[GGA-PBEsol] GaAl [Cmmm]: volume = 16.9 Å3/atom